{"formula": "the transition state in the aqueous cleavage of the Sn-O bond of Sn(OH)2F-OSn(OH)3 (a cluster model of SnO2) by acid hydrolysis with H3O⁺", "case": "3 further explicit waters, etchant at 1 mol/L, hydrolysis; at this point: Sn-O breaks", "xc": "B3LYP-D4/C-PCM", "Sn-O bond distance (bond to the leaving group) [Å]": 3.292, "imag. freq. (abs. value) [cm^-1]": 50}
{"formula": "amorphous MgSiO3", "case": "reaction Mg-O + HF → Mg-F + H-O of one molecule with one Mg-O bond, at one 3.05 Å bond picked as typical, with the attacked Mg bonded to 5 O, and the leaving O to 2 Si at angles of 77° and 149° to the bond", "xc": "PBE0-D3(BJ) on r2SCAN+rVV10 geometries", "remark": "a learned potential made the glass; the attacked bond doesn't fully break", "theoretical Γ-point band gap of the cell at the transition state [eV]": 6.23, "theoretical Γ–Γ gap of the periodic cell in the product configuration [eV]": 6.22}
{"formula": "a-In–Ga–Zn–O with cation ratio In:Ga:Zn = 4:2:3", "case": "O atom (neighbours Ga at 1.80 Å (which has 4 O), In at 2.04 Å (5 O), In at 2.29 Å (6 O); 2.56 Å from the defect) at an O vacancy holding one H (charge -1; as H on metal; the missing O was bonded to 3 In; nearest metals In at 1.7 Å, In at 2.1 Å, In at 2.3 Å, Ga at 3.0 Å and Zn at 3.1 Å)", "xc": "LAK on r2SCAN geometries", "remark": "such values missed their lab check; a learned potential made the glass; it may ionize in a larger cell; metals trap two of the electrons, and in HSE06 such forms are almost never as stable as charge +1", "¹⁷O quadrupolar coupling constant C_Q [MHz]": 5.30, "asymmetry parameter η of the electric field gradient tensor": 0.34}
{"formula": "single interstitial Cu atom in a-CaMgSi2O6", "case": "net charge +2, Fermi energy at midgap, cell average over ground-state sites", "xc": "r2SCAN+rVV10 on r2SCAN geometries", "remark": "not checked against measurements; a learned potential made the glass", "insertion energy relative to bulk Cu [eV]": 2.18, "solution energy relative to an isolated Cu atom [eV]": -1.96}